- C5H6N2O5 (P-1, triclinic), under 2 GPa pressure: LDA m_h* (harmonic average over directions) 1.961 m0
- AsB2P (I-42d, tetragonal), uniaxial strain ε = +1.6% along [001]: r²SCAN m_h* (harmonic average over directions) 0.248 m0, energy relative to the unstrained structure 2.944 meV/atom, σ (uniaxial, tension positive) 4.795 GPa
- Ga2S3 (I4_1md, tetragonal), uniaxial strain ε = -2% along [001]: mTASK m_h* (harmonic average over directions) 0.769 m0
- BiNa5O5 (C2/m, monoclinic): AM05 (remark: doubtful) m_h* (harmonic average over directions) 5.545 m0
- CdPb3SnTe5 (R3m, rhombohedral), under biaxial strain of -0.8% in the (0001) plane: r²SCAN m_h* (harmonic average over directions) 0.194 m0, energy relative to the unstrained structure 0.912 meV/atom, average in-plane stress (tensile positive) -0.532 GPa
- Pt2Se6Zr (C2/m, monoclinic), under biaxial strain of -1.2% in the (001) plane: r²SCAN+D3(BJ) m_h* (harmonic average over directions) 0.635 m0, energy relative to the unstrained structure 1.664 meV/atom, average in-plane stress (tensile positive) -0.971 GPa
- AsIn3S3 (Cm, monoclinic): MGGAC (remark: doubtful) m_h* (harmonic average over directions) 0.830 m0
- Lu2ScAlO6 (C2/m), +3% uniaxial strain along [010]: GGA-PBEsol m_h* (harmonic average over directions) 1.323 m0, energy relative to the unstrained structure 7.635 meV/atom, σ (uniaxial, tension positive) 7.393 GPa
- ISbSr2 (R-3m, rhombohedral): TASK m_h* (harmonic average over directions) 0.740 m0
- CuNCO (P21/m), -0.75% biaxial strain in the (001) plane: LDA (remark: doubtful) m_h* (harmonic average over directions) 1.737 m0
- C5H12O4 (I-4), at 8 GPa: rVV10 m_h* (harmonic average over directions) 1.903 m0
- Al4GaP5 (I-4, tetragonal), in the unit cell of Al4GaAs5: mBJ m_h* (harmonic average over directions) 0.369 m0
- GeBi2Te4 (R-3m), -2.4% uniaxial strain along [11-20]: rVV10 m_h* (harmonic average over directions) 0.111 m0, energy relative to the unstrained structure 3.247 meV/atom, σ (uniaxial, tension positive) -1.282 GPa
- AlBaInO4 (I4mm, tetragonal): GGA-PBEsol m_h* (harmonic average over directions) 1.561 m0
- AgO4PZn (I-4, tetragonal): GGA-PBEsol (remark: doubtful) m_h* (harmonic average over directions) 1.859 m0
- C6H6S6 (P2_1/c, monoclinic), uniaxial strain ε = +2.4% along [010]: r²SCAN+D4 (remark: doubtful) m_h* (harmonic average over directions) 3.669 m0
- GaN3Sc2 (Amm2, orthorhombic), in the unit cell of GaAl2N3: r²SCAN m_h* (harmonic average over directions) 0.433 m0
- C32H34N2O2S2 (P-1, triclinic): rVV10 (remark: doubtful: the cell isn't fully relaxed) m_h* (harmonic average over directions) 7.313 m0
- triclinic Ag2Mo2O7, +2% (100) biaxial strain, out-of-plane dimension fixed: GGA-PBEsol (remark: doubtful) m_h* (harmonic average over directions) 2.045 m0
- Al2S3 (C2/c, monoclinic), in the unit cell of Al2Se3: GGA-PBEsol (remark: doubtful) m_h* (harmonic average over directions) 0.771 m0
- NaGeBiTe3 (P3m1), +2% uniaxial strain along [0001], other dimensions held: GGA-PBEsol m_h* (harmonic average over directions) 0.407 m0, energy relative to the unstrained structure 1.579 meV/atom, σ (uniaxial, tension positive) 0.948 GPa
- AgF6Na2Tl (R3, rhombohedral), under biaxial strain of -1% in the (11-20) plane: GGA-PBEsol (remark: doubtful) m_h* (harmonic average over directions) 7.274 m0
- CdO3Sn (R32, rhombohedral): GGA-PBEsol (remark: doubtful) m_h* (harmonic average over directions) 1.611 m0
- Ce2HfO6 (P-3m1, trigonal): GGA-PBEsol m_h* (harmonic average over directions) 1.842 m0